Simulation summary

MgO3Si post-perovskite, -1% [010] uniaxial strain by r²SCAN => minimum optical phonon frequency ω_min at the Γ point (imaginary modes negative) 213.6 1/cm, κl,avg (300 K) 17.63 W/mK, mean phonon thermal conductivity κph at room temperature, excluding phonon-isotope scattering 17.96 W/mK [observed: unstrained MgO3Si (enstatite, Pbca): thermal conductivity 4.34 W/(m K) (293 K)]
Al2Ga2In3P7 (Imm2) by GGA-PBEsol => minimum optical phonon frequency ω_min at the Γ point (imaginary modes negative) 52.43 1/cm
Cd2Hg2Mg2S5Te (C2), +3% uniaxial deformation along [010], cell otherwise fixed by GGA-PBEsol => minimum optical phonon frequency ω_min at the Γ point (imaginary modes negative) 22.69 1/cm
LaP2Pd2Sr (P-3m1) by GGA-PBEsol => minimum optical phonon frequency ω_min at the Γ point (imaginary modes negative) 86.15 1/cm
ordered Mg0.25Cd0.75S0.25Se0.75 (R3m), biaxial ε∥ = -1%, (0001) plane by HSE => minimum optical phonon frequency ω_min at the Γ point (imaginary modes negative) 30.37 1/cm
ordered LiGaSe1.5Te0.5 (C2) by r²SCAN => minimum optical phonon frequency ω_min at the Γ point (imaginary modes negative) 67.51 1/cm
CaGa6Zn (P4/mmm) by r²SCAN => minimum optical phonon frequency ω_min at the Γ point (imaginary modes negative) -62.68 1/cm
ordered Sr0.5Ca0.5TiN2 (P4mm) by HSE => minimum optical phonon frequency ω_min at the Γ point (imaginary modes negative) 117.4 1/cm
AsISr2 (R-3m), +3% [1-100] uniaxial strain by CHGNet 0.3.0+D3(BJ) (machine-learned potential) => minimum optical phonon frequency ω_min at the Γ point (imaginary modes negative) 66.22 1/cm
ordered ZnGeP1.5As0.5 (C2) by GGA-PBEsol => minimum optical phonon frequency ω_min at the Γ point (imaginary modes negative) 83.99 1/cm
S2Se3TeZn6 (P1) by r²SCAN => minimum optical phonon frequency ω_min at the Γ point (imaginary modes negative) 57.04 1/cm, ε∞ (isotropic average) 6.372, static refractive index n(0) averaged over directions 2.524
ordered Hf0.5Zr0.5V5 (C2/m), biaxial ε∥ = +0.8%, (001) plane by r²SCAN => minimum optical phonon frequency ω_min at the Γ point (imaginary modes negative) -108.8 1/cm
YGa3N4 (Pmm2), on the lattice of InGa3N4 by SevenNet-0 (machine-learned potential) => minimum optical phonon frequency ω_min at the Γ point (imaginary modes negative) 96.04 1/cm
LuO8V2Y (I-4) by PET-OMat-S (machine-learned potential) => minimum optical phonon frequency ω_min at the Γ point (imaginary modes negative) 118.3 1/cm
InGa2BSb4 (R3m) by r²SCAN => minimum optical phonon frequency ω_min at the Γ point (imaginary modes negative) 32.83 1/cm
CSn7 (Pm) by HSE => minimum optical phonon frequency ω_min at the Γ point (imaginary modes negative) 26.49 1/cm
Sc3SeTe2 (P-3m1), -4.5% uniaxial deformation along [0001], cell otherwise fixed by GGA-PBEsol => minimum optical phonon frequency ω_min at the Γ point (imaginary modes negative) 109.9 1/cm
Ba2Y2AsP (Imma) by r²SCAN => minimum optical phonon frequency ω_min at the Γ point (imaginary modes negative) -39.36 1/cm
KNa2O4V (I-42m) by vdW-DF3-opt2 => minimum optical phonon frequency ω_min at the Γ point (imaginary modes negative) 119.4 1/cm
MoSe3TeZr (P3m1), at 4 GPa by rVV10 => minimum optical phonon frequency ω_min at the Γ point (imaginary modes negative) 27.32 1/cm
MgAl2S4 (R-3m) by HSE06+D3(BJ) => minimum optical phonon frequency ω_min at the Γ point (imaginary modes negative) 60.33 1/cm
chalcopyrite AlCuS2 (I-42d), (110) in-plane biaxial strain of +3%, no out-of-plane cell relaxation by HISS => minimum optical phonon frequency ω_min at the Γ point (imaginary modes negative) 75.61 1/cm
Al2BGaP4 (R3m), biaxial ε∥ = -2.4%, (0001) plane by GGA-PBEsol => minimum optical phonon frequency ω_min at the Γ point (imaginary modes negative) 71.76 1/cm
OTi (P-6m2) by GFN1-xTB (tight binding) => minimum optical phonon frequency ω_min at the Γ point (imaginary modes negative) 152.0 1/cm